Simulation summary

r2SCAN+rVV10 predicts that C9H11N3O4 [P21, No. 4] has an electron effective mass along the a axis of 3.1 m_e, a conduction-band effective mass along b of 17 m_e and a conduction-band effective mass normal to the (001) plane of 43 m_e. r2SCAN+rVV10 gives AsTe2 [P21, No. 4] a conduction-band effective mass along b of 0.13 m_e, an electron mass in a direction 17° away from the perpendicular to the b–c plane of 1.1 m_e and an electron effective mass m_e* at 17° from c of 1.5 m_e. r2SCAN+rVV10 predicts that Ag2AlSbSe4 [P1, No. 1] has a m_e* (21° from [1−10]) of 0.37 m_e, a m_e* (12° from [110]) of 0.73 m_e and an electron effective mass along a direction 12° from the reciprocal axis c* of 2.1 m_e. r2SCAN meta-GGA predicts that InAl3N4 [Cm, No. 8] has an electron mass in a direction 20° away from the perpendicular to the b–c plane of 0.25 m_e, an electron effective mass m_e* at 20° from c of 0.27 m_e and a conduction-band effective mass along b of 0.28 m_e. r2SCAN+rVV10 gives CsAgBrF [P63mc, No. 186] an electron eff. mass (ab plane) of 0.31 m_e and a m_e*[001] of 0.67 m_e. r2SCAN+U predicts that Ba5V5O14 [C2, No. 5] has an electron effective mass along the a axis of 4.2 m_e and a conduction-band effective mass along b of 16 m_e. r2SCAN+U gives LaFeO4 [I41/amd, No. 141] an electron eff. mass (ab plane) of 2.0 m_e and a m_e*[001] of 3.2 m_e. r2SCAN+U gives Sr2MnTaO6 [C2/m, No. 12] a conduction-band effective mass along b of 0.70 m_e, a m_e* (2° from [101]) of 0.72 m_e and a m_e* (2° from [10−1]) of 5.1 m_e. r2SCAN+rVV10 gives KCdCl3 [Pnma, No. 62] a conduction-band effective mass along b of 0.38 m_e, a m_e*[001] of 0.48 m_e and an electron effective mass along the a axis of 0.49 m_e. r2SCAN meta-GGA predicts that BaAg2SiSeS3 [Cm, No. 8] has an electron effective mass along a direction 6° from the reciprocal axis c* of 0.21 m_e, a conduction-band effective mass along b of 0.22 m_e and an electron m* at 6° relative to the a axis of 0.35 m_e. r2SCAN+rVV10 predicts that Rb3As2Br6Cl3 [P-3m1, No. 164] has an electron eff. mass (ab plane) of 0.33 m_e and a m_e*[001] of 0.45 m_e. r2SCAN+rVV10 gives HgZnSe2 [Cm, No. 8] a conduction-band effective mass along b of 0.051 m_e, a m_e* (10° from [10−1]) of 0.055 m_e and a m_e* (25° from [101]) of 0.062 m_e.